Task: estimate the PBEsol on HSE06 geometries result for a germanium-for-zirconium substitution complexed with a germanium-for-zirconium substitution (Ge$_{Zr}$–Ge$_{Zr}$) in monoclinic zirconia (charge +1, spin 1/2, about Ci symmetry, nucleus: Zr with 7 O at 2.03 to 2.44 Å, 3.92 Å from the atom with the most spin, mean of 2 alike) (remark: the isotropic part is numerically unsure by about 3 MHz; the isotropic part lacks core polarization).
Answer: ⁹¹Zr isotropic hyperfine coupling constant -1.60 MHz